Computed values

β-Ga2O3 (space group C2/m), Fe on Ga's site next to In on Ga's site, charge +1, spin 2, on the Ga site with 6 O at a mean 2.00 Å and the Ga site with 6 O at a mean 2.00 Å, about C1 symmetry by HSE06 (remark: the ground state is unsure) -> total iron spin population 3.65 electrons, total gallium spin population 0.04 electrons, total indium spin population 0.00 electrons, total oxygen spin population 0.31 electrons